First-principles data

Within r2SCAN, SrZn2N2 (space group C2/m) is found to have a shear modulus of 64.6 GPa, a Young's modulus of 164 GPa, a Poisson ratio of 0.27, a density of 6.05 g/cm³, a hydrostatic bulk modulus of 118 GPa and a universal anisotropy index of 0.15. Cs<sub>2</sub>NaCrH<sub>6</sub> (space group P-3m1) was studied in r2SCAN, where its mean spins with what they induce (Cr) equals 3 μB. Within r2SCAN, Tl2ZrW3O12 (space group R-3m) is found to have a formation energy of -2.33 eV per atom. Within r²SCAN+rVV10, BaGdAuTe<sub>3</sub> (space group Cmcm) is found to have an electrons per atom (filled shells, Ba 5p) of 6.0, a band centre from the valence band top (filled shells, Ba 5p) of -13.76 eV, an electrons per atom (filled shells, Gd 5d) of 2.0, an electrons per atom (filled shells, Gd 4f) of 7.1, a band centre from the valence band top (filled shells, Gd 4f) of -5.67 eV and an electrons per atom (filled shells, Au 5d) of 9.8. Within r2SCAN, VRu<sub>2</sub>Ir (space group P1) is found to have a unscreened plasma energy of free electrons of 4.32 eV, a least unscreened plasma energy over polarisations of 3.89 eV, a lowest plasmon of 10.90 eV, a sunlight absorbed by an opaque piece of 31 %, a daylight through a 10 nm film of 7 % and a width of hyperbolic range of 0.00 eV. CsCmGeS<sub>4</sub> (space group P2<sub>1</sub>2<sub>1</sub>2<sub>1</sub>) was studied in r²SCAN+rVV10, where its nearest neighbours (Ge–S) equals 2.18 Å, its nearest neighbours (Cm–S) equals 2.83 Å and its nearest neighbours (Cs–S) equals 3.41 Å. MgFeSnF<sub>6</sub> (space group C2) was studied in r²SCAN+U, where its field gradient Vzz (Mg) equals 0.72 ×10²¹ V/m², its field gradient's asymmetry (Mg) equals 0.38, its quadrupole coupling size (Mg) equals 3.46 MHz, its highest NQR line (Mg) equals 1.01 MHz, its field gradient Vzz (Fe) equals 15.7 ×10²¹ V/m² and its field gradient's asymmetry (Fe) equals 0.10. Tl<sub>3</sub>BiS<sub>3</sub> (space group P2<sub>1</sub>/m) was studied in r²SCAN+rVV10, where its hole mass (at 2° from the normal to the ab plane) equals 0.48 m_e and its hole mass (across that direction) equals 0.28 m_e. Within r2SCAN, RbBiClF<sub>3</sub> (space group C2/m) is found to have a mean electron effective mass of 1.10 electron masses. Within r²SCAN + SOC, CrN<sub>2</sub> (space group P-6m2) is found to have a valence spin splitting of 56 meV and a conduction spin splitting of 2 meV. Within r²SCAN+U, Ce<sub>2</sub>Ti<sub>2</sub>SiO<sub>9</sub> (space group C2/m) is found to have a gap slope with pressure of -31.4 meV/GPa, a calculated gap slope with log volume of 4.66 eV, a calculated least direct gap slope with log volume of 4.61 eV, a log moment slope with log volume of 0.09 and a hydrostatic bulk modulus of 148 GPa. Within r2SCAN, Nb2V3Pt (space group P63/mmc) is found to have an electrons per atom (filled shells, Nb 4d) of 4.2, a band centre from the Fermi level (filled shells, Nb 4d) of -2.02 eV, an electrons per atom (filled shells, V 3d) of 4.0, a band centre from the Fermi level (filled shells, V 3d) of -1.67 eV, an electrons per atom (filled shells, Pt 5d) of 8.7 and a band centre from the Fermi level (filled shells, Pt 5d) of -4.78 eV. Within r2SCAN, Ti<sub>4</sub>Ni<sub>3</sub>Pd (space group R-3m) is found to have a plasma frequency of 3.42 eV, a rms Fermi velocity of 2.42 ×10⁵ m/s, a resistivity times mean free path of 11.7 ×10⁻¹⁶ Ω m², a lowest plasma frequency of 3.41 eV, a highest plasma frequency of 3.44 eV and a resistivity times mean free path along best axis of 11.6 ×10⁻¹⁶ Ω m². LaZnB<sub>5</sub>O<sub>10</sub> (space group P2<sub>1</sub>/c) was studied in r2SCAN, where its nearest neighbours (B–O) equals 1.34 Å, its nearest neighbours (Zn–O) equals 2.05 Å and its nearest neighbours (La–O) equals 2.37 Å. Within r²SCAN+U, CdMn<sub>2</sub>(P<sub>2</sub>O<sub>7</sub>)<sub>2</sub> (space group P-1) is found to have a nearest neighbours (P–O) of 1.49 Å, a nearest neighbours (Mn–O) of 1.87 Å and a nearest neighbours (Cd–O) of 2.29 Å. Within r2SCAN, CrNi<sub>9</sub>Ge<sub>2</sub> (space group P4/mmm) is found to have a nearest neighbours (Cr–Ni) of 2.48 Å, a nearest neighbours (Ni–Ni) of 2.48 Å and a nearest neighbours (Ni–Ge) of 2.50 Å. Within r2SCAN, Pd<sub>3</sub>GaSn<sub>2</sub> (space group Cmcm) is found to have an interband ε2 (3 eV) of 9.8 and an interband ε2 (5 eV) of 6.9. Pb<sub>2</sub>NpTeO<sub>8</sub> (space group P2<sub>1</sub>/c) was studied in r2SCAN, where its mean Bader charge (Pb) equals 1.48 e, its mean Bader charge (Np) equals 2.88 e, its mean Bader charge (Te) equals 3.41 e and its mean Bader charge (O) equals -1.16 e. Within r2SCAN, Ni<sub>5</sub>Al<sub>3</sub> (space group Pbam) is found to have a width of hyperbolic range of 0.00 eV and a mean interband ε2 from 800 to 2500 nm of 51. Within r2SCAN, NiPtCu (space group P4/nmm) is found to have an elastic constant (C11) of 325 GPa, an elastic constant (C12) of 142 GPa, an elastic constant (C13) of 191 GPa, an elastic constant (C33) of 219 GPa, an elastic constant (C44) of 125 GPa and an elastic constant (C66) of 81.6 GPa. Within r2SCAN, Sr<sub>2</sub>Rh<sub>2</sub>Al<sub>3</sub> (space group C2/m) is found to have an elastic constant (C44) of 67.1 GPa, an elastic constant (C55) of 35.2 GPa, an elastic constant (C66) of 30.3 GPa, an elastic constant (C15) of -10.2 GPa, an elastic constant (C25) of 8.8 GPa and an elastic constant (C35) of 21.5 GPa. CaIr<sub>4</sub>In<sub>2</sub>Ge<sub>4</sub> (space group I-42m) was studied in r2SCAN, where its bulk over shear modulus equals 1.80, its longitudinal sound speed equals 4.95 km/s, its transverse sound speed equals 2.79 km/s, its mean sound speed equals 3.11 km/s, its Debye temperature equals 347 K and its minimum lattice thermal conductivity equals 0.82 W/(m K). Within r2SCAN, SrRu(BO3)2 (space group R-3) is found to have a bulk modulus of 123 GPa. Within r²SCAN+rVV10 shifted to the HSE06 gap, K<sub>3</sub>USn<sub>2</sub>Se<sub>6</sub> (space group C2/m) is found to have a calculated onset above band gap of 0.27 eV, an onset of direct absorption at 10 per μm of 2.05 eV, a direct absorption at 589 nm of 12 per μm and an efficiency of an ideal solar cell 0.5 μm thick by direct absorption of 25.1 %. Ag<sub>2</sub>PbNpBr<sub>8</sub> (space group P-1) was studied in r²SCAN+rVV10, where its net magnetic moment equals 0.25 μB per atom. Na<sub>4</sub>HgAs<sub>2</sub> (space group R-3m) was studied in r²SCAN+rVV10 shifted to the HSE06 gap, where its calculated onset above band gap equals 0.63 eV, its onset of direct absorption at 10 per μm equals 2.49 eV and its efficiency of an ideal solar cell 0.5 μm thick by direct absorption equals 18.0 %. Within r²SCAN+rVV10, IrTe<sub>8</sub>I<sub>5</sub> (space group P-1) is found to have an electron density of states mass of 0.71 m_e, an effective density of conduction states at 300 K of 1.5e+19 per cm³, a distance to the next conduction band of 0.23 eV, a hole mass of 1.6 m_e, a hole density of states mass of 4.2 m_e and an effective density of valence states at 300 K of 2.1e+20 per cm³. MgHgSeS (space group R3m) was studied in r²SCAN+rVV10, where its mean Bader basin volume (Mg) equals 6.8 Å³, its mean Bader basin volume (Hg) equals 25.8 Å³, its mean Bader basin volume (Se) equals 32.5 Å³ and its mean Bader basin volume (S) equals 37.6 Å³. Within r2SCAN, GdCuSnSe<sub>3</sub> (space group Cmcm) is found to have a mean Bader basin volume (Gd) of 17.1 Å³, a mean Bader basin volume (Cu) of 14.2 Å³, a mean Bader basin volume (Sn) of 23.8 Å³ and a mean Bader basin volume (Se) of 29.9 Å³. BaV<sub>10</sub>S<sub>16</sub> (space group P-1) was studied in r2SCAN, where its electrons per atom (filled shells, Ba 5p) equals 6.0, its band centre from the Fermi level (filled shells, Ba 5p) equals -13.42 eV, its electrons per atom (filled shells, V 3d) equals 3.7, its band centre from the Fermi level (filled shells, V 3d) equals -2.24 eV, its electrons per atom (filled shells, S 3p) equals 4.7 and its band centre from the Fermi level (filled shells, S 3p) equals -3.66 eV. Within r2SCAN, Fe<sub>2</sub>Ni<sub>3</sub>Ga (space group P-3m1) is found to have a formation energy of -0.14 eV per atom. Within r²SCAN+rVV10, Pb<sub>2</sub>HgO<sub>2</sub>Br<sub>2</sub> (space group C2/m) is found to have a mean Bader basin volume (Pb) of 23.5 Å³, a mean Bader basin volume (Hg) of 21.0 Å³, a mean Bader basin volume (O) of 13.4 Å³ and a mean Bader basin volume (Br) of 33.1 Å³.